DFT results

Compound & Space group & System & Functional & Remark & Result & experimental value \\
\hline
Ca$_{6}$SnPbNF & No. 216 & - & B3LYP & - & mean atomic volume 24.2 Å^3/atom & - \\
TaIrGe & No. 216 & - & DFT (PBEsol) & - & bulk modulus B 216 GPa & - \\
Ta$_{4}$GaZnC$_{2}$ & No. 187 & - & r2SCAN+D3(BJ)-ATM+SOC & - & mean density of states in a window of roughly ±0.2 eV centred on E$_{F}$ 0.350 states/eV per atom & - \\
YScIn$_{2}$N$_{4}$ & No. 99 & +2% biaxial strain in the (001) plane & SevenNet-l3i5+D3(BJ) (machine-learned potential) & - & mean atomic volume 13.2 Å^3/atom & - \\
SrRh$_{2}$B$_{2}$N & No. 139 & - & hybrid DFT (HSE06) & - & mean atomic volume 12.4 Å^3/atom & - \\
CdZn$_{3}$Sn$_{2}$O$_{8}$ & No. 166 & - & DFT (r2SCAN) & doubtful: two programs disagree under PBEsol & isotropic average of the lattice thermal conductivity tensor at room temperature 6.065 W/mK; 300 K lattice thermal conductivity (LTC) transverse to the c axis 6.175 W/mK; phonon thermal conductivity along the c-axis at room temperature 5.847 W/mK; orientation-averaged phonon thermal conductivity at room temperature for isotopically pure material 6.125 W/mK & - \\
3R-molybdenum diselenide & No. 160 & +1.2% biaxial strain in the (0001) plane & r2SCAN+D3(BJ) & - & theoretical direct band gap 1.442 eV & unstrained MoSe2 (P63/mmc): smallest direct gap 1.42 eV (bulk) \\
SrCO3 & Imm2 & - & BEEF-vdW & - & lowest q = 0 optical phonon frequency ν$_{opt}$ (minus sign if imaginary) 106.5 cm-1 & - \\